Calculations on cubic TiCoRhGe [No. 216] with DFT (r2SCAN) yield a mean Bader atomic volume of titanium of 9.2 Å3, a mean Bader atomic volume of cobalt of 12.3 Å3, a mean Bader atomic volume of rhodium of 17.6 Å3 and a mean Bader atomic volume of germanium of 14.6 Å3.
Calculations on tetragonal TiVRh6 [No. 123] with DFT (r2SCAN) yield a mean Bader atomic volume of titanium of 8.9 Å3, a mean Bader atomic volume of vanadium of 9.1 Å3 and a mean Bader atomic volume of rhodium of 15.3 Å3.
Calculations on Fe4Pt5Cu [P4/mmm] with DFT (r2SCAN) yield a mean Bader atomic volume of iron of 10.0 Å3, a mean Bader atomic volume of platinum of 17.6 Å3 and a mean Bader atomic volume of copper of 10.3 Å3.
Calculations on orthorhombic Mo3Cr2MnB4 [No. 38] with DFT (r2SCAN) yield a mean Bader atomic volume of molybdenum of 12.6 Å3, a mean Bader atomic volume of chromium of 9.8 Å3, a mean Bader atomic volume of manganese of 9.4 Å3 and a mean Bader atomic volume of boron of 8.9 Å3.
With r2SCAN+U, we obtain for MnReF6 [R-3] a mean Bader atomic volume of manganese of 10.0 Å3, a mean Bader atomic volume of rhenium of 11.7 Å3 and a mean Bader atomic volume of fluorine of 15.2 Å3.
Calculations on β-InSe with r2SCAN+rVV10 yield a mean Bader atomic volume of indium of 24.5 Å3 and a mean Bader atomic volume of selenium of 34.6 Å3.
Calculations on BaSn2P2 [R-3m] with r2SCAN+rVV10 yield a mean Bader atomic volume of barium of 26.9 Å3, a mean Bader atomic volume of tin of 25.3 Å3 and a mean Bader atomic volume of phosphorus of 29.7 Å3.
Calculations on orthorhombic La4Pt3Sn [No. 25] with DFT (r2SCAN) yield a mean Bader atomic volume of lanthanum of 23.0 Å3, a mean Bader atomic volume of platinum of 30.5 Å3 and a mean Bader atomic volume of tin of 32.6 Å3.
With DFT (r2SCAN), we obtain for orthorhombic V2Rh3Pd3 [No. 47] a mean Bader atomic volume of vanadium of 9.6 Å3, a mean Bader atomic volume of rhodium of 15.6 Å3 and a mean Bader atomic volume of palladium of 15.3 Å3.
Calculations on Mg2ScSe3 [C2/m] with DFT (r2SCAN) yield a mean Bader atomic volume of magnesium of 6.1 Å3, a mean Bader atomic volume of scandium of 11.9 Å3 and a mean Bader atomic volume of selenium of 33.7 Å3.
With r2SCAN+U+rVV10, we obtain for rhombohedral CrCl3·6H2O [No. 167] a mean Bader atomic volume of chromium of 7.6 Å3, a mean Bader atomic volume of oxygen of 17.0 Å3, a mean Bader atomic volume of hydrogen of 1.8 Å3 and a mean Bader atomic volume of chlorine of 34.5 Å3.
With r2SCAN+U+rVV10, we obtain for monoclinic KAgCoCl5 [No. 15] a mean Bader atomic volume of potassium of 21.4 Å3, a mean Bader atomic volume of silver of 16.8 Å3, a mean Bader atomic volume of cobalt of 12.8 Å3 and a mean Bader atomic volume of chlorine of 31.0 Å3.
Calculations on trigonal KOsTeO6 [No. 149] with DFT (r2SCAN) yield a mean Bader atomic volume of potassium of 20.7 Å3, a mean Bader atomic volume of osmium of 11.1 Å3, a mean Bader atomic volume of tellurium of 9.1 Å3 and a mean Bader atomic volume of oxygen of 15.8 Å3.
With r2SCAN+rVV10, we obtain for C12H16O4 [P-1] a mean Bader atomic volume of carbon of 8.4 Å3, a mean Bader atomic volume of hydrogen of 6.2 Å3 and a mean Bader atomic volume of oxygen of 15.4 Å3.
With DFT (r2SCAN), we obtain for rhombohedral ZrPd4Zn3 [No. 166] a mean Bader atomic volume of zirconium of 12.6 Å3, a mean Bader atomic volume of palladium of 18.0 Å3 and a mean Bader atomic volume of zinc of 12.1 Å3.
Calculations on hexagonal Hf6ZrTi2 [No. 191] with DFT (r2SCAN) yield a mean Bader atomic volume of hafnium of 23.5 Å3, a mean Bader atomic volume of zirconium of 17.2 Å3 and a mean Bader atomic volume of titanium of 17.0 Å3.
With r2SCAN+rVV10, we obtain for monoclinic La3OsCl3 [No. 11] a mean Bader atomic volume of lanthanum of 24.0 Å3, a mean Bader atomic volume of osmium of 33.5 Å3 and a mean Bader atomic volume of chlorine of 33.7 Å3.
With r2SCAN+rVV10, we obtain for monoclinic C10H16Cl4Se [No. 15] a mean Bader atomic volume of carbon of 8.1 Å3, a mean Bader atomic volume of hydrogen of 6.1 Å3, a mean Bader atomic volume of selenium of 18.3 Å3 and a mean Bader atomic volume of chlorine of 30.8 Å3.
Calculations on L12 Zr3Al with DFT (r2SCAN) yield a mean Bader atomic volume of zirconium of 19.8 Å3 and a mean Bader atomic volume of aluminum of 24.4 Å3.
Calculations on orthorhombic Na2Pd(NO2)4 [No. 33] with DFT (r2SCAN) yield a mean Bader atomic volume of sodium of 8.9 Å3, a mean Bader atomic volume of palladium of 16.8 Å3, a mean Bader atomic volume of nitrogen of 8.0 Å3 and a mean Bader atomic volume of oxygen of 16.1 Å3.
Calculations on orthorhombic BaB2Se4 [No. 66] with r2SCAN+rVV10 yield a mean Bader atomic volume of barium of 27.8 Å3, a mean Bader atomic volume of boron of 6.8 Å3 and a mean Bader atomic volume of selenium of 31.8 Å3.
Calculations on monoclinic Tl2Sr3Br8 [No. 12] with r2SCAN+rVV10 yield a mean Bader atomic volume of thallium of 34.1 Å3, a mean Bader atomic volume of strontium of 19.5 Å3 and a mean Bader atomic volume of bromine of 44.1 Å3.
Calculations on TcAl12 [Im-3] with DFT (r2SCAN) yield a mean Bader atomic volume of technetium of 37.5 Å3 and a mean Bader atomic volume of aluminum of 14.3 Å3.
With DFT (r2SCAN), we obtain for tetragonal Y2Au4CdIn [No. 123] a mean Bader atomic volume of yttrium of 14.5 Å3, a mean Bader atomic volume of gold of 25.1 Å3, a mean Bader atomic volume of cadmium of 18.4 Å3 and a mean Bader atomic volume of indium of 19.4 Å3.
With DFT (r2SCAN), we obtain for ScPdGe [P-6m2] a mean Bader atomic volume of scandium of 11.0 Å3, a mean Bader atomic volume of palladium of 21.0 Å3 and a mean Bader atomic volume of germanium of 19.8 Å3.
Calculations on C8H6O3W [P21/c] with r2SCAN+rVV10 yield a mean Bader atomic volume of tungsten of 14.1 Å3, a mean Bader atomic volume of hydrogen of 6.7 Å3, a mean Bader atomic volume of carbon of 11.1 Å3 and a mean Bader atomic volume of oxygen of 18.9 Å3.
With DFT (r2SCAN), we obtain for ScSbO4 [I41md] a mean Bader atomic volume of scandium of 8.3 Å3, a mean Bader atomic volume of antimony of 9.1 Å3 and a mean Bader atomic volume of oxygen of 13.4 Å3.
Calculations on monoclinic BaMgP2O7 [No. 14] with DFT (r2SCAN) yield a mean Bader atomic volume of barium of 24.1 Å3, a mean Bader atomic volume of magnesium of 4.8 Å3, a mean Bader atomic volume of phosphorus of 2.8 Å3 and a mean Bader atomic volume of oxygen of 16.0 Å3.
Calculations on triclinic C10H18AgN3O6 [No. 2] with r2SCAN+rVV10 yield a mean Bader atomic volume of silver of 23.7 Å3, a mean Bader atomic volume of carbon of 8.8 Å3, a mean Bader atomic volume of oxygen of 16.9 Å3, a mean Bader atomic volume of nitrogen of 11.2 Å3 and a mean Bader atomic volume of hydrogen of 4.3 Å3.
With DFT (r2SCAN), we obtain for tetragonal AgBiW2O8 [No. 82] a mean Bader atomic volume of silver of 16.9 Å3, a mean Bader atomic volume of bismuth of 16.5 Å3, a mean Bader atomic volume of tungsten of 10.2 Å3 and a mean Bader atomic volume of oxygen of 13.5 Å3.
With DFT (r2SCAN), we obtain for monoclinic Sr8Pt2In [No. 12] a mean Bader atomic volume of strontium of 27.9 Å3, a mean Bader atomic volume of platinum of 57.8 Å3 and a mean Bader atomic volume of indium of 75.3 Å3.
With DFT (r2SCAN), we obtain for cubic LaScMgIn [No. 216] a mean Bader atomic volume of lanthanum of 27.0 Å3, a mean Bader atomic volume of scandium of 16.6 Å3, a mean Bader atomic volume of magnesium of 21.4 Å3 and a mean Bader atomic volume of indium of 41.5 Å3.